{"formula": "Cd3Hg2Zn2S7", "sg": "Cm, No. 8", "case": "Bi_Hg center (site 1 of 2), on 1 of 6 sublattice sites", "xc": "hybrid DFT (HSE06)", "remark": "doubtful: it includes the strain energy of another functional's geometry", "substitution energy [eV]": 1.52}